formula & symmetry & case & theory & remark & energy of the highest transition state relative to the substitutional impurity [eV] \\
\hline
Ta & Im-3m & Fe migration by the interstitial mechanism & RPBE on r2SCAN geometries & the same calculation in r2SCAN missed its lab check & 2.70 \\